## HfZrNb2O8 [P-4m2, #115], +2% (001) biaxial strain
PBE results
remark: doubtful: the average over energy may be far from the value at the Fermi level itself, and can even change the other way
density of states within about 0.4 eV of the Fermi energy: 0.504 states/eV per atom

## Ag5CuSn2 [Pm, #6], uniaxial strain ε = -2% along [010]
PBEsol results
density of states within about 0.4 eV of the Fermi energy: 0.257 states/eV per atom
total energy per atom referenced to zero strain: 2.066 meV/atom
uniaxial tensile stress (negative in compression): -2.037 GPa

## Sn3NbS5Se3 [P3m1, #156]
r²SCAN+D3(BJ) results
density of states within about 0.4 eV of the Fermi energy: 0.296 states/eV per atom

## La3Co2 [R-3]
SCAN results
density of states within about 0.4 eV of the Fermi energy: 0.993 states/eV per atom

## Hf5NbC3N3 [P3m1], +1% biaxial strain in the (0001) plane
PW91+SOC results
density of states within about 0.4 eV of the Fermi energy: 0.264 states/eV per atom

## CdSnS2 [I4/mcm, #140]
PBEsol results
density of states within about 0.4 eV of the Fermi energy: 0.342 states/eV per atom

## Ta2S5 [Pmm2, #25]
PBEsol results
density of states within about 0.4 eV of the Fermi energy: 0.323 states/eV per atom

## GaInBN3 [P3m1]
LDA results
density of states within about 0.4 eV of the Fermi energy: 0.385 states/eV per atom

## TaNbMo2S8 [Pm], -2.4% uniaxial strain along [010]
r²SCAN+D3(BJ) results
density of states within about 0.4 eV of the Fermi energy: 0.462 states/eV per atom
total energy per atom referenced to zero strain: 7.209 meV/atom
uniaxial tensile stress (negative in compression): -5.374 GPa

## PbSi5C5Sn [P3m1], on the lattice of GeSi5C5Sn
PBEsol results
density of states within about 0.4 eV of the Fermi energy: 0.205 states/eV per atom

## InAg3O2 [Cmme, #67], under 8 GPa pressure
r2SCAN results
density of states within about 0.4 eV of the Fermi energy: 0.167 states/eV per atom

## CoPtNi6Si4 [Pm, #6]
PBE results
density of states within about 0.4 eV of the Fermi energy: 0.440 states/eV per atom

## AuIn [P3m1, #156], -3% (0001) biaxial strain, out-of-plane dimension fixed
PBE results
density of states within about 0.4 eV of the Fermi energy: 0.330 states/eV per atom
total energy per atom referenced to zero strain: 12.75 meV/atom
average in-plane stress (σxx + σyy)/2 (tensile > 0): -3.200 GPa

## TaNbW2Se8 [Pmm2, #25], -3.6% (010) biaxial strain
GFN1-xTB (tight binding) results
density of states within about 0.4 eV of the Fermi energy: 0.528 states/eV per atom
total energy per atom referenced to zero strain: 25.40 meV/atom
average in-plane stress (σxx + σyy)/2 (tensile > 0): -5.985 GPa

## Al3B3N4Sb2 [P3m1, #156]
optB88-vdW results
density of states within about 0.4 eV of the Fermi energy: 0.154 states/eV per atom

## LuScNi4O8 [C2/m, #12]
PBEsol results
density of states within about 0.4 eV of the Fermi energy: 0.394 states/eV per atom

## ThReB4 [Cmmm], +1% biaxial strain in the (001) plane
TPSS results
density of states within about 0.4 eV of the Fermi energy: 0.271 states/eV per atom

## SnSi7C4Ge4 [P3m1, #156]
PBE results
density of states within about 0.4 eV of the Fermi energy: 0.278 states/eV per atom

## Na5LiSe6 [P-62m, #189], uniaxial strain ε = +1.6% along [001]
LDA results
density of states within about 0.4 eV of the Fermi energy: 0.313 states/eV per atom

## TiMo2Co2Si3 [Cmcm, #63]
PBEsol results
density of states within about 0.4 eV of the Fermi energy: 0.493 states/eV per atom

## NaMg14V [P-6m2, #187], +0.8% (0001) biaxial strain
PBEsol results
density of states within about 0.4 eV of the Fermi energy: 0.528 states/eV per atom
degree of spin polarisation around EF: 11.83 %
largest on-site spin moment: 2.555 μ_B
total energy per atom referenced to zero strain: 0.711 meV/atom
average in-plane stress (σxx + σyy)/2 (tensile > 0): 0.662 GPa

## W2MoTaS8 [P-6m2, #187]
PBE+D3(BJ) results
remark: doubtful
density of states within about 0.4 eV of the Fermi energy: 0.173 states/eV per atom

## T2-Ta5B2Si
r2SCAN results
density of states within about 0.4 eV of the Fermi energy: 0.317 states/eV per atom

## Mn2IrCu [C2/m, #12]
r²SCAN+rVV10 results
density of states within about 0.4 eV of the Fermi energy: 0.686 states/eV per atom
largest on-site spin moment: 3.425 μ_B

## Pd2Ni5 [R-3m, #166], NSP calculation
PBEsol results
remark: doubtful: the average over energy may be far from the value at the Fermi level itself, and can even change the other way
density of states within about 0.4 eV of the Fermi energy: 2.039 states/eV per atom

## Nb5C6 [P6_3/mcm, #193], +5.4% shear, axes [11-20] and [0001]
r2SCAN results
density of states within about 0.4 eV of the Fermi energy: 0.307 states/eV per atom
total energy per atom referenced to zero strain: 14.14 meV/atom
tangential stress: 6.935 GPa

## YBCO (YBa2Cu3O7), +3% uniaxial strain along [100], other dimensions held
r2SCAN results
remark: doubtful
density of states within about 0.4 eV of the Fermi energy: 0.318 states/eV per atom
total energy per atom referenced to zero strain: 7.201 meV/atom

## TaNi6Ge3Si3 [P-6m2]
SCAN results
remark: doubtful: the average over energy may be far from the value at the Fermi level itself, and can even change the other way
density of states within about 0.4 eV of the Fermi energy: 0.510 states/eV per atom

## TiPt3S6Se2 [P3m1, #156], -1.2% (0001) biaxial strain
vdW-DF results
density of states within about 0.4 eV of the Fermi energy: 0.206 states/eV per atom

## In6Sb5N [P31m, #157]
SCAN results
density of states within about 0.4 eV of the Fermi energy: 0.086 states/eV per atom

## Ta6CAsN4 [Pm, #6], uniaxial strain ε = +3% along [100]
revPBE results
density of states within about 0.4 eV of the Fermi energy: 0.208 states/eV per atom

## Ga3N2Sb [P3m1, #156], in the unit cell of Ga3N2As
PBE+SOC results
density of states within about 0.4 eV of the Fermi energy: 0.242 states/eV per atom